First-principles data

amorphous In-Ga-Zn oxide (In:Ga:Zn = 1:3:6), O atom (bonded to 1 Ga and 3 Zn; to 1 Ga and 2 Zn without the defect; 3.98 Å from the defect) at interstitial H (charge +1; as a hydroxyl; nearest metals Zn at 2.3 Å, Zn at 2.4 Å, Zn at 2.5 Å, Zn at 2.6 Å and In at 2.8 Å)
functional: LAK on r2SCAN geometries
remark: such values missed their lab check; a learned potential made the glass; includes a lasting rearrangement of the glass; the sign means little, as η is near 1
¹⁷O quadrupolar coupling constant C_Q: 1.68 MHz

α-cristobalite SiO2(101) with 4.9 single silanols per nm², F atom (bonded to Si of the surface) of reacted ClF3 (split into ClF2HO (with OH from the slab, with no bond to the surface) and F (on Si)), coverage 0.61 per nm²
functional: PBEsol ΔSCF on r2SCAN+rVV10 geometries
remark: not checked against measurements; other products may be lower
F 1s chemical shift referenced to gas-phase ClF₃, mean of 3 F bonded to Cl: -0.75 eV

C-type scandia, Hᵢ–Zr(Sc) complex, lowest-energy structure taken separately for each charge
functional: HSE06
remark: the pair may not be bound; not checked against measurements
lowest of the three principal elastic dipole components, charge +2, Fermi level pinned to the VBM (positive = lattice dilation): 3.5 eV
intermediate principal value of the elastic dipole tensor (positive = expansive) for charge state +2, Fermi level at the VBM: 5.7 eV
largest principal value of the elastic dipole tensor in charge state +2 with the Fermi level at the VBM (positive for lattice expansion): 8.1 eV

Sc- and W-codoped o-HfO₂ (Pca2₁), Sc at 12.5% and W at 6.25% of the cation sublattice, zero pressure, one Hf₂₆Sc₄W₂O₆₄ SQS
functional: r2SCAN+rVV10
remark: not checked against measurements
Hill bulk modulus, BH: 201 GPa
GH: 111 GPa

one CO₂ molecule on free-standing monolayer h-BN with a 13-atom hole (the three rings about one B) whose 9 rim atoms each carry one H
functional: r2SCAN+rVV10
remark: r2SCAN+rVV10 missed its lab check on the few such cases measured
energy of physisorption (negative if energetically favourable): -0.247 eV
Ea for membrane permeation (from the physisorbed state): 0.076 eV

rutile titania, point defect Ni(Ti), net magnetization 0 μB (q = 0), 1 μB (q = -1)
functional: DD-r2SCAN
remark: the same atoms are lower as another defect; the spin is unsure; depends on the cell's size; the host itself traps this carrier about as well
transition level ε(0/−) measured from the VBM: 0.54 eV
transition level ε(0/−) measured down from the CBM: 2.94 eV

amorphous In-Zn oxide (In:Zn = 1:3), Zn atom (bonded to 5 O at 2.02 to 2.13 Å), defect-free, quenched sample 5
functional: r2SCAN
remark: such values missed their lab check; a learned potential made the glass; the sign means little, as η is near 1
⁶⁷Zn quadrupole coupling C_Q (eQV_zz/h): 5.0 MHz
electric field gradient asymmetry parameter: 0.93

amorphous In-Ga-Zn-O (In:Ga:Zn = 3:2:1), Ga atom (bonded to 5 O at 1.84 to 2.27 Å), defect-free, melt-quenched sample 4
functional: r2SCAN
remark: such values missed their lab check; a learned potential made the glass
⁷¹Ga C_Q: 16.3 MHz
electric field gradient asymmetry parameter: 0.29

dissociation of adsorbed Rh(CH₂CHCH₂)₃ into adsorbed Rh(CH₂CHCH₂)₂(CH₂CHCH) and H on O-precovered Rh(111) (5.1 O atoms per nm²), cell cross-section 1.57 nm^2
functional: rev-vdW-DF2
remark: this method missed its lab check on clean surfaces' barriers; it binds differently on the clean surface
ETS(covered) − ETS(clean), both relative to the gas phase: 0.17 eV

reaction Ni(CH3NC(CH3)NCH2)(Me-amd)* → Ni(Me-amd)* + CH3NC(CH3)NCH2* on Al-terminated Ni2Al3(10-11), Me-amd: N,N'-dimethylacetamidinate
functional: r2SCAN+rVV10//rev-vdW-DF2
remark: this method puts whole depositions too far uphill
reaction energy with each species adsorbed separately: -0.71 eV

SrF₂(111) surface, reaction Sr* + 2 F* + 2 PEt3(g) → Sr vacancy + SrF2(PEt3)2(g) at a top Sr atom (originally bonded to 7 F), 1.29 nm^2 surface supercell
functional: ωB97M-V//r2SCAN+rVV10
remark: not checked against measurements
overall reaction energy per atom removed: 5.31 eV

(111) surface of nickel carrying 4.8 Cl per nm² on the terrace, etch step *NiCl + *Cl → NiCl2(g) (the Ni is an adatom, and takes Cl from the terrace), 0.83 nm^2 surface supercell
functional: r2SCAN+rVV10
remark: not checked against measurements; another form of the site takes a further ligand with no barrier; the saddle may be that of another motion
reaction barrier: 0.13 eV
reverse activation energy from the adsorbed products: 0.26 eV

Si vacancy near the interface in a HfO₂/SiO₂/Si₀.₇₅Ge₀.₂₅(001) stack, Si₀.₇₅Ge₀.₂₅ strained to Si, 1.6 Å into Si₀.₇₅Ge₀.₂₅ from interface 4, lower (001) face of Si₀.₇₅Ge₀.₂₅ against SiO₂, site bonded to 4 Si
functional: HSE06
remark: one site in one model; includes a wider rearrangement of the stack; not converged with the cell's size; this method missed its lab check
vertical CTL from q = 0 to q = -1 with respect to the Si₀.₇₅Ge₀.₂₅ VBM: 0.65 eV
ionic relaxation energy in charge state -1 after a vertical transition from charge state 0: 0.19 eV
vertical CTL from q = -1 to q = 0 with respect to the Si₀.₇₅Ge₀.₂₅ VBM: 0.28 eV
ionic relaxation energy in charge state 0 after a vertical transition from charge state -1: 0.18 eV
mass-weighted distortion ΔQ (0/-1): 2.7 amu^½ Å

TiN(111) capped by a complete NH layer occupying the next N layer's sites, reaction N-H* + AlMe3 → N-AlMe2* + CH4 (first ligand exchange), periodic surface cell, 0.93 nm²
functional: transition-state theory on RPBE//r2SCAN+rVV10
remark: r2SCAN+rVV10 missed its lab check on barriers
log10 r (r in s⁻¹ per free site), from the gas phase at 1 Torr and 100 °C: -15.6
log10 r (r in s⁻¹ per free site), from the gas phase at 1 Torr and 200 °C: -12.7
log10 r (r in s⁻¹ per free site), from the gas phase at 1 Torr and 300 °C: -10.8
log10 r (r in s⁻¹ per free site), from the gas phase at 1 Torr and 400 °C: -9.4

Sb_Se in free-standing monolayer 1T-SnSe₂
functional: HSE06
remark: a shallow level, mostly set by the cell's size; depends on the cell's size; such values missed their lab check
transition level ε(+/0) measured from the VBM: 1.17 eV
transition level ε(+/0) measured down from the CBM: 0.35 eV
(+1/0) charge transition level relative to the vacuum level: -5.41 eV

a bilayer of MoSiGeN4 (N-Si-N-Mo-N-Ge-N from the bottom) on MoSi2N4 in AbBcBbA AbBcBbA stacking, sites lettered from the bottom, anions in capitals, strained to a common lattice
functional: optB86b-vdW
remark: not checked against measurements
total energy relative to AbBcBbA BcCaCcB stacking: 61.20 meV per unit cell
interlayer distance between facing atomic planes: 3.477 Å
potential step (top vacuum minus bottom vacuum): -569.0 mV